According to r2SCAN, CrB-type ZrCo has a minimum Zr–Co interatomic distance of 2.63 Å.
At the r2SCAN+rVV10 level, ordered Rb0.5K2.5Bi (P3m1) shows a minimum K–Bi interatomic distance of 3.55 Å, a minimum Rb–K interatomic distance of 3.67 Å and a K–K nearest-neighbor distance of 3.68 Å.
At the r2SCAN level, La2Mg4FeRh (Amm2) shows a minimum La–Rh interatomic distance of 2.66 Å, a minimum Mg–Rh interatomic distance of 2.76 Å, a minimum La–Fe interatomic distance of 2.80 Å and a minimum Mg–Fe interatomic distance of 2.82 Å.
At the r2SCAN level, MgFe3B2 (magnesium iron boride) (P6422) shows a B–B nearest-neighbor distance of 1.79 Å, a minimum Fe–B interatomic distance of 2.06 Å and a minimum Mg–B interatomic distance of 2.63 Å.
According to r2SCAN+U, CaYMn2O6 (calcium yttrium manganese oxide) (Pmn21) has a minimum Mn–O interatomic distance of 1.93 Å, a minimum Y–O interatomic distance of 2.26 Å and a minimum Ca–O interatomic distance of 2.31 Å.
At the r2SCAN+rVV10 level, K2Hg3Ta2S8 (potassium mercury tantalum sulfide) (C2) shows a minimum Ta–S interatomic distance of 2.27 Å, a minimum Hg–S interatomic distance of 2.50 Å and a minimum K–S interatomic distance of 3.24 Å.
According to r2SCAN, Y2ZnSnGe (Pmmn) has a minimum Zn–Ge interatomic distance of 2.45 Å, a minimum Zn–Sn interatomic distance of 2.63 Å and a minimum Y–Ge interatomic distance of 2.95 Å.
According to r2SCAN+rVV10, K3Sm2AcSe6 (potassium samarium actinium selenide) (C2/m) has a minimum Sm–Se interatomic distance of 2.95 Å, a minimum Ac–Se interatomic distance of 3.09 Å and a minimum K–Se interatomic distance of 3.23 Å.
According to r2SCAN+rVV10, Rb3I2Br (Immm) has a minimum Rb–Br interatomic distance of 3.45 Å and a minimum Rb–I interatomic distance of 3.59 Å.
According to r2SCAN+rVV10, Pb7TeBr12 (R-3) has a minimum Pb–Br interatomic distance of 3.01 Å and a minimum Pb–Te interatomic distance of 3.21 Å.
At the r2SCAN+U level, Bi2CoSnO6 (bismuth cobalt tin oxide) (P21/c) shows a minimum Sn–O interatomic distance of 2.07 Å, a minimum Co–O interatomic distance of 2.10 Å and a minimum Bi–O interatomic distance of 2.23 Å.
According to r2SCAN+rVV10, Na3PaGe2Te6 (C2/m) has a minimum Ge–Te interatomic distance of 3.00 Å, a minimum Pa–Te interatomic distance of 3.00 Å and a minimum Na–Te interatomic distance of 3.20 Å.
According to r2SCAN+rVV10, C4H8AgN3S (P21/m) has a minimum N–H interatomic distance of 1.01 Å, a minimum C–H interatomic distance of 1.09 Å, a minimum C–N interatomic distance of 1.17 Å, a minimum C–S interatomic distance of 1.72 Å, a minimum Ag–C interatomic distance of 2.06 Å and a minimum Ag–N interatomic distance of 2.35 Å.
At the r2SCAN+U level, Ba4MnTaO8 (barium manganese tantalum oxide) (Cmmm) shows a minimum Mn–O interatomic distance of 1.94 Å, a minimum Ta–O interatomic distance of 1.98 Å and a minimum Ba–O interatomic distance of 2.67 Å.
According to r2SCAN, AgAsO3 (C2/c) has a minimum As–O interatomic distance of 1.64 Å and a minimum Ag–O interatomic distance of 2.29 Å.
According to r2SCAN+U, FrMn4O8 (francium manganese oxide) (C2/m) has a minimum Mn–O interatomic distance of 1.88 Å and a minimum Fr–O interatomic distance of 3.16 Å.